Simulation summary

With PBEsol, we obtain for MoAs in I41md (on the lattice of TaAs) a lowest optical phonon frequency at Γ (imaginary shown as negative) of 113.5 cm-1.
Calculations on Ga₂InPAs₂ in P3m1 with PET-OMat-S (machine-learned potential) yield a lowest optical phonon frequency at Γ (imaginary shown as negative) of 44.89 cm-1.
Calculations on ZrS (zirconium sulfide) in P6₃/mmc with LDA yield a lowest optical phonon frequency at Γ (imaginary shown as negative) of 185.3 cm-1.
With PET-MAD-S 1.6 (machine-learned potential), we obtain for TeMoSe6 in Pmm2 a lowest optical phonon frequency at Γ (imaginary shown as negative) of -101.1 cm-1.
With SevenNet-l3i5 (machine-learned potential), we obtain for Ir₃PdGeSi₃ in Pm a lowest optical phonon frequency at Γ (imaginary shown as negative) of 60.58 cm-1.
Calculations on HfSiO4 in F-43m (on the lattice of TiSiO4) with PBEsol yield a lowest optical phonon frequency at Γ (imaginary shown as negative) of -211.8 cm-1, a mean clamped-ion dielectric constant of 2.234, a static refractive index n(0) averaged over directions of 1.495 and a birefringence (n_e − n_o) of 0.000. Experiment gives unstrained HfSiO4 (phase not stated) an electronic permittivity of 3.8.
With MACE-MPA-0 (machine-learned potential), we obtain for La₂AlGaSe₆ (lanthanum aluminum gallium selenide) in P4/mmm a lowest optical phonon frequency at Γ (imaginary shown as negative) of -89.07 cm-1.
Calculations on WC-type TaN with r²SCAN yield a lowest optical phonon frequency at Γ (imaginary shown as negative) of 527.3 cm-1.
With PET-MAD-S 1.6 (machine-learned potential), we obtain for Ga2AlP3 in I-4m2 (-1.6% biaxial strain in the (001) plane) a lowest optical phonon frequency at Γ (imaginary shown as negative) of 98.32 cm-1.
Calculations on Mn₃Fe₃Ni₄ intermetallic in P4/mmm with PET-OMat-S (machine-learned potential) yield a lowest optical phonon frequency at Γ (imaginary shown as negative) of 69.74 cm-1.
With PBEsol, we obtain for HgCdSTe in P3m1 (+1.6% biaxial strain parallel to (0001), zero out-of-plane strain) a lowest optical phonon frequency at Γ (imaginary shown as negative) of 24.69 cm-1.
With PBE+D3(BJ), we obtain for MgCdPI in P3m1 a lowest optical phonon frequency at Γ (imaginary shown as negative) of 32.95 cm-1.
With PBE, we obtain for SnSiO₄ in Cmmm (uniaxial strain ε = -0.5% along [001]) a lowest optical phonon frequency at Γ (imaginary shown as negative) of 140.7 cm-1 and a mean clamped-ion dielectric constant of 4.140.
Calculations on PbGe₄Se₃Te₂ in R3m with PET-OMAD-S (machine-learned potential) yield a lowest optical phonon frequency at Γ (imaginary shown as negative) of 28.17 cm-1.
With PBEsol, we obtain for Pb₂Cd₄SeS₅ in P3m1 a lowest optical phonon frequency at Γ (imaginary shown as negative) of -25.40 cm-1.
Calculations on rhombohedral Bi2Se3 in R-3m with LDA yield a lowest optical phonon frequency at Γ (imaginary shown as negative) of 46.01 cm-1.
With r²SCAN, we obtain for Ga₇BAs₈ in Pm a lowest optical phonon frequency at Γ (imaginary shown as negative) of 63.01 cm-1.
Calculations on stishovite (SiO₂) (uniaxial strain ε = -1.2% along [110]) with PBEsol yield a lowest optical phonon frequency at Γ (imaginary shown as negative) of 214.2 cm-1 and a mean clamped-ion dielectric constant of 3.461. Experimentally, unstrained SiO2 (amorphous) has an electronic permittivity of 2.13 (293 K, square of refractive index).
Calculations on Pt3Al7 in Im-3m with SevenNet-0 (machine-learned potential) yield a lowest optical phonon frequency at Γ (imaginary shown as negative) of 42.44 cm-1.
With r²SCAN, we obtain for wurtzite AlSb (uniaxial strain ε = -1.5% along [0001]) a lowest optical phonon frequency at Γ (imaginary shown as negative) of 48.23 cm-1.
Calculations on GaBNAs in P-6m2 with r2SCAN+D3(BJ) yield a lowest optical phonon frequency at Γ (imaginary shown as negative) of 32.74 cm-1.
Calculations on Hg₅Se₄Te in I-4m2 (uniaxial strain ε = -1% along [001]) with MACE-MPA-0 (machine-learned potential) yield a lowest optical phonon frequency at Γ (imaginary shown as negative) of 20.70 cm-1.
With PBEsol, we obtain for MgBeSe₂ (magnesium beryllium selenide) in R-3m a lowest optical phonon frequency at Γ (imaginary shown as negative) of 79.51 cm-1.
Calculations on Co₂Pt₂GeSi₃ in Pm with PET-OMat-S (machine-learned potential) yield a lowest optical phonon frequency at Γ (imaginary shown as negative) of 84.90 cm-1.